Calculated properties

Task: estimate the r2SCAN, against HSE06's band edges result for Ca on Y's site in orthorhombic YF3 (Pnma).
Answer: acceptor level above the VBM 2.19 eV, deepest defect level measured from the nearest band edge 2.19 eV, photon energy ħω_max at the maximum of the defect emission band 5.40 eV and classical barrier for nonradiative carrier capture 2.73 eV

Q: What does r2SCAN, against HSE06's band edges give for P at an interstitial site (P_i) in AlInN2 (Pmc21)?
A: The acceptor level above the VBM is 2.50 eV.

Q: What does r2SCAN+rVV10, against HSE06's band edges give for Ag substituting for Mg (AgMg) in NiAs-type magnesium telluride (P63/mmc)?
A: The acceptor level above the VBM is 0.24 eV and the deepest defect level measured from the nearest band edge is 0.24 eV.

Task: estimate the a hydrogen-like model (on r2SCAN's band mass) result for Mg substituting for Bi (MgBi) in bismuth oxytelluride (I4/mmm) (remark: a hydrogen-like estimate).
Answer: acceptor level above the VBM 0.00 eV and deepest defect level measured from the nearest band edge 0.00 eV

Task: estimate the r2SCAN, against HSE06's band edges result for Cl at an interstitial site (Cl_i) in B-type dysprosium oxide (remark: 4f levels left out).
Answer: acceptor level above the VBM 2.22 eV and deepest defect level measured from the nearest band edge 2.22 eV

Task: estimate the r2SCAN+rVV10, against HSE06's band edges result for Ag substituting for Al (AgAl) in Al3GaSb4 (P-43m).
Answer: acceptor level above the VBM 0.22 eV and deepest defect level measured from the nearest band edge 0.56 eV

Q: What does r2SCAN+rVV10, against HSE06's band edges give for Bi on Te's site in Cd4BeTe5 (I-4)?
A: The acceptor level above the VBM is 0.74 eV and the deepest defect level measured from the nearest band edge is 0.74 eV.

Task: estimate the r2SCAN, against HSE06's band edges result for Ag substituting for Mg (AgMg) in BeMgSi2P4 (I-4).
Answer: acceptor level above the VBM 0.77 eV, deepest defect level measured from the nearest band edge 0.77 eV, photon energy ħω_max at the maximum of the defect emission band 1.06 eV and classical barrier for nonradiative carrier capture 1.88 eV